Q: What does DFT-PBEsol give for cubic perovskite SrSiO₃?
A: The formation energy is -2.9 eV/atom.
When SrSiO3 (C2/c) is measured, the formation enthalpy is -1633.9 kJ/mol (298 K).

Q: What does DFT-HSE06 give for tetragonal CrAu₂ in #139 (under uniaxial strain of +2.4% in the [001] direction)?
A: The net magnetic moment is 0.0 μB/atom.

Task: estimate the DFT-HSE06 result for hexagonal Y₂Co₆Al₃B in #187 (remark: doubtful).
Answer: volume 15 Å³/atom

Task: estimate the TASK result for SnGeS3 in P-31m.
Answer: density of states within about 0.2 eV of the Fermi level 0.405 states/eV per atom

Task: estimate the DFT-r2SCAN result for monoclinic RbK₂Yb₃S₆ in #12 (remark: doubtful).
Answer: formation energy -1.9 eV/atom

Task: estimate the PBEsol+D3 result for orthorhombic CsRb₃P₂Cl₁₀ in #25 (remark: doubtful: it includes the strain energy of another functional's geometry).
Answer: formation energy -1.5 eV/atom

Q: What does DFT-PBEsol give for cubic ErZrCo₂ in #225 (remark: without LO-TO splitting)?
A: The highest zone-center phonon frequency is 172 cm-1.

Q: What does DFT (LDA) give for CdSnSSe in P63mc?
A: The computed smallest direct gap is 0.590 eV.

Q: What does DFT-PBEsol give for tetragonal CsCuCoS₂ in #119 (under uniaxial strain of +4.5% in the [001] direction)?
A: The density of states within about 0.2 eV of the Fermi level is 0.843 states/eV per atom, the spin polarisation near the Fermi level is -55.21 %, the largest spin moment on one atom is 1.864 μB, the energy relative to the unstrained cell is 6.140 meV/atom and the uniaxial stress, positive in tension is 2.312 GPa.

Task: estimate the DFT (LDA) result for Mg2AgF5 in Cmcm.
Answer: mean electron effective mass 0.54 m_e

Task: estimate the DFT-r2SCAN result for tetragonal AgTl₅ in #140.
Answer: bulk modulus 33 GPa

Task: estimate the PET-OMat-S (machine-learned potential) result for tetragonal La₃RhTe₂ in #139 (remark: without LO-TO splitting).
Answer: highest zone-center phonon frequency 137 cm-1

Q: What does PET-MAD-S 1.6 (machine-learned potential) give for rhombohedral K₅HCl₄ in #166?
A: The formation energy is -1.9 eV/atom.

Q: What does DFT (LDA) give for orthorhombic TaTiCo₁₀ in #47 (remark: doubtful: it includes the strain energy of another functional's geometry)?
A: The formation energy is -0.1 eV/atom.

Task: estimate the DFT-r2SCAN result for orthorhombic TaV₃Ge₈ in #71.
Answer: volume 15 Å³/atom

Task: estimate the DFT-r2SCAN result for hexagonal TiCoSi in #189 (-1.5% equibiaxial strain in (10-10)).
Answer: density of states within about 0.2 eV of the Fermi level 0.677 states/eV per atom, energy relative to the unstrained cell 7.396 meV/atom and mean in-plane stress, positive in tension -5.935 GPa

Task: estimate the DFT-r2SCAN result for rhombohedral CaSc₂FeO₆ in #148.
Answer: volume 12 Å³/atom

Q: What does GW (G₀W₀@r²SCAN) give for orthorhombic YScO₃ in #62 (under uniaxial strain of -2% in the [001] direction)?
A: The onset of strong absorption (10 per μm) is 7.176 eV, the reflectance at 589 nm is 10.66 %, the refractive index at 589 nm is 1.969, the extinction coefficient at 589 nm is 0.000, the refractive index at 193 nm is 2.402 and the extinction coefficient at 193 nm is 0.000.

Q: What does DFT-PBEsol give for tetragonal NaAlSiSe₄ in #82?
A: The elastic constant C13 is 17.96 GPa, the elastic constant C33 is 24.07 GPa, the elastic constant C44 is 16.49 GPa, the Poisson's ratio (Hill average) is 0.278, the longitudinal speed of sound in a polycrystal is 3.244 km/s and the transverse speed of sound in a polycrystal is 1.798 km/s.

Task: estimate the DFT-HSE06 result for tetragonal TaCoAl₅ in #123 (remark: doubtful: it includes the strain energy of another functional's geometry).
Answer: formation energy -0.3 eV/atom

Task: estimate the MACE-MPA-0 (machine-learned potential) result for chalcopyrite CdSnAs₂ (under uniaxial strain of +1% in the [100] direction).
Answer: energy relative to the unstrained cell 0.237 meV/atom and uniaxial stress, positive in tension 0.260 GPa

Task: estimate the PET-OMat-S (machine-learned potential) result for rhombohedral SbAl₂B₂As₅ in #160 (remark: without LO-TO splitting).
Answer: highest zone-center phonon frequency 610 cm-1

Q: What does DFT-PBEsol give for tetragonal TiCoNi₂Ge₂ in #99 (using the TiPdNi₂Ge₂ cell parameters)?
A: The elastic constant C13 is 101.2 GPa, the elastic constant C33 is 214.2 GPa, the elastic constant C44 is 31.08 GPa, the largest spin moment on one atom is 1.217 μB, the Poisson's ratio (Hill average) is 0.349 and the longitudinal speed of sound in a polycrystal is 4.915 km/s.

Q: What does DFT-PBEsol give for Mg2Ge2P3As in C2?
A: The formation energy is -0.3 eV/atom.

Q: What does PET-OMAD-S (machine-learned potential) give for orthorhombic ordered Ta₀.₅Nb₀.₅W₃ in #65?
A: The formation energy is -0.1 eV/atom.

Task: estimate the r²SCAN+SOC result for Ti5NbRu6 in Immm.
Answer: formation energy -0.8 eV/atom

Task: estimate the DFT-PBEsol result for tetragonal Hf₂CoIn in #123 (ferromagnetic).
Answer: formation energy -0.3 eV/atom

Q: What does M06-HF give for orthorhombic Bi₂Se₃ in #62 (+1.5% equibiaxial strain in (001)) (remark: doubtful: the step to a band edge, which was taken from another method's bands, may not hold here)?
A: The computed band gap is 5.9 eV.
In the lab, unstrained Bi2Se3 (tetradymite, R-3m) shows a band gap of 0.27 eV (298 K).

Task: estimate the HSE06+D3 result for tetragonal Ga₅H₉ in #107 (under an applied pressure of 0.5 GPa) (remark: doubtful: two programs disagree under rev-vdW-DF2).
Answer: lattice constant c 6.042 Å and change in volume -8.097 %

Q: What does DFT (LDA) give for hexagonal SnO₂ in #180?
A: The mean electron effective mass is 0.34 m_e.
Experimentally, SnO2 (rutile, P42/mnm) has an electron mass of 0.24 m_e.

Task: estimate the PET-OMat-S (machine-learned potential) result for rhombohedral MoZrNbN₂ in #160.
Answer: elastic constant C11 317.2 GPa, elastic constant C12 215.0 GPa, elastic constant C13 185.5 GPa, elastic constant C33 375.9 GPa and elastic constant C44 -951.2 GPa

Q: What does DD-RSH-CAM give for triclinic ordered Ta₁.₅Nb₀.₅O₅ in #1 (+3% axial strain along [100] at fixed cross-section)?
A: The computed band gap is 5.1 eV.